First-principles data

formula, symmetry, method, density of states within about 0.2 eV of the Fermi energy [states/eV per atom], mean Fermi velocity ⟨vF⟩ [10⁵ m/s]
ZnBeB, "F-43m, #216", HISS, 0.223, 11.93